Calculated properties

| Compound | Symmetry | System | Functional | Remark | Average inverse relaxation time for phonon-defect scattering at 2 THz (force-constant change ΔK only) [ns⁻¹] | Average inverse relaxation time for phonon-defect scattering at 3 THz (force-constant change ΔK only) [ns⁻¹] | Average inverse relaxation time for phonon-defect scattering at 4 THz (force-constant change ΔK only) [ns⁻¹] | Average inverse relaxation time for phonon-defect scattering at 6 THz (force-constant change ΔK only) [ns⁻¹] | Average inverse relaxation time for phonon-defect scattering at 8 THz (force-constant change ΔK only) [ns⁻¹] | Average inverse relaxation time for phonon-defect scattering at 12 THz (force-constant change ΔK only) [ns⁻¹] |
|---|---|---|---|---|---|---|---|---|---|---|
| 4H-SiC | P6₃mc, #186 | substitutional germanium impurity at the carbon site (GeC), 4H polytype, C(h) site, q = 0, defect concentration 1×10²⁰ cm⁻³ | r²SCAN + T-matrix and Boltzmann transport | this method missed its lab check | 0.068 | 0.35 | 1.2 | 8.9 | 99 | 72 |